Simulation summary

Compound	Space group	Case	Theory	Result
Sn5Si7	Cm, #8	-	SG4	volume 27 Å³/atom
Sn2GeC5	Pm, #6	-	hybrid DFT (HSE06)	computed band gap 0.0 eV
ordered In0.5Ga0.5BN2	I-42m, #121	+0.8% (110) biaxial strain	DFT (r2SCAN)	volume 9 Å³/atom
SmNi2P2	Fmmm, #69	+1% (001) biaxial strain	SevenNet-l3i5 (machine-learned potential)	energy relative to the unstrained cell 1.747 meV/atom; mean in-plane stress, positive in tension 1.913 GPa
AlBN2	Pmn2_1, #31	+1% (100) biaxial strain	HSE06+BSE	refractive index at 589 nm with excitons 2.228
Pd4Au3Al	I4/mmm	on the lattice of Pd4Zn3Al	hybrid DFT (HSE06)	computed band gap 0.0 eV
BaSrBiVO6	R3, #146	-	SCAN	formation energy -2.5 eV/atom
Ti4GaSn	P-6m2, #187	-	LAK	density of states within about 0.2 eV of the Fermi level 0.832 states/eV per atom